Simulation summary

diamond cubic silicon, Ir substitutional, charge 0, spin 1/2, about C3v symmetry, nucleus: Ir with 4 Si at 2.31 to 2.34 Å, part of the defect and with the most spin by PBEsol on HSE06 geometries -> integrated spin magnetization in the atom's Voronoi volume 0.159 electrons